Calculated properties

- Al–Ga co-doped polar o-phase Hf0.5Zr0.5O2 (Pca2_1) with Al on 6.25% and Ga on 6.25% of cation sites, compensated by vacancies on 3.12% of O sites, zero stress, single Hf14Zr14Al2Ga2O62 SQS, single domain, axis 1 ∥ long axis, axis 3 ∥ P (fluorite reference): r2SCAN+rVV10 (remark: the polar phase is strongly distorted) clamped-ion e33 0.42 C/m², internal-strain term of e33 -1.81 C/m², clamped-ion elastic constant C33 440 GPa
- polar Pca2₁ phase of ZrO2 with 6.25 cat.% Mg and compensating vacancies on 3.12% of O sites, (111) film with εxx = εyy = 0% in the film plane, one quasirandom Zr30Mg2O62 supercell, monodomain, index 1 for the long axis, index 3 for the polarization direction relative to fluorite: r2SCAN+rVV10 clamped-ion e33 0.53 C/m², internal-strain term of e33 -0.93 C/m², clamped-ion elastic constant C33 431 GPa
- indium-doped wurtzite AlN (8.33% of cation sites), (0001) film, +1% biaxial strain, one Al44In4N48 SQS, single-domain: r2SCAN+rVV10 clamped-ion e33 -0.43 C/m², internal-strain term of e33 2.05 C/m², clamped-ion elastic constant C33 442 GPa
- polar Pca2₁ phase of Hf0.5Zr0.5O2 with 3.12 cat.% Mg and compensating vacancies on 1.56% of O sites, (001) film with εxx = εyy = +1% in the film plane, one quasirandom Zr16Hf15MgO63 supercell, monodomain, index 1 for the long axis, index 3 for the polarization direction relative to fluorite: r2SCAN+rVV10 clamped-ion e33 0.58 C/m², internal-strain term of e33 -2.24 C/m², clamped-ion elastic constant C33 424 GPa
- polar orthorhombic (Pca21) ZrO2 with Y on 6.25% of the cation sites, Ga on 6.25% of the cation sites and compensating vacancies on 3.12% of the O sites, stress-free, one quasi-random Zr28Y2Ga2O62 cell, single domain, axis 1 the long one and 3 along the polarization as counted from fluorite: r2SCAN+rVV10 (remark: functionals disagree widely) clamped-ion e33 0.56 C/m², internal-strain term of e33 -2.72 C/m²
- lanthanum-doped wurtzite GaN (8.33% of cation sites), (0001) film, +2% biaxial strain, one Ga44La4N48 SQS, single-domain: r2SCAN+rVV10 clamped-ion e33 -0.84 C/m², internal-strain term of e33 2.00 C/m², clamped-ion elastic constant C33 389 GPa
- Mg and Ta co-doped wurtzite AlN (16.7% and 8.33% of cation sites, respectively), (0001) film, -2% biaxial strain, one Al36Mg8Ta4N48 SQS, single-domain: r2SCAN+rVV10 clamped-ion e33 -0.56 C/m², internal-strain term of e33 1.91 C/m², clamped-ion elastic constant C33 465 GPa
- wurtzite AlN alloyed with In at 16.7% of cation sites, with In filling contiguous (0001) planes in turn, σ = 0, Al40In8N48 supercell, monodomain: r2SCAN+rVV10 clamped-ion e33 -0.52 C/m², internal-strain term of e33 1.82 C/m², clamped-ion elastic constant C33 456 GPa
- scandium-doped wurtzite AlN (8.33% of cation sites), fully relaxed, single Al44Sc4N48 SQS, single domain: r2SCAN+rVV10 clamped-ion e33 -0.46 C/m², internal-strain term of e33 2.21 C/m², clamped-ion elastic constant C33 442 GPa
- wurtzite Zn0.67Mg0.33O with uncompensated vacancies on 4.17% of the O sites, stress-free, one quasi-random Zn32Mg16O46 cell, single domain: r2SCAN+rVV10 clamped-ion e33 -0.48 C/m², internal-strain term of e33 1.91 C/m², clamped-ion elastic constant C33 289 GPa
- Zn and W co-doped wurtzite GaN (25% and 8.33% of cation sites, respectively), fully relaxed, single Ga32Zn12W4N48 SQS, single domain: r2SCAN+rVV10 (remark: the gap is narrow, which makes responses unsure) clamped-ion e33 -0.95 C/m², internal-strain term of e33 1.70 C/m², clamped-ion elastic constant C33 433 GPa
- noncentrosymmetric orthorhombic Pca2₁ polymorph of HfO2, film orientation (001), biaxial strain -1%, domain state: single, tensor axes: 1 = long axis, 3 = P direction from the fluorite reference: r2SCAN+rVV10 clamped-ion e33 0.65 C/m², internal-strain term of e33 -1.76 C/m², clamped-ion elastic constant C33 464 GPa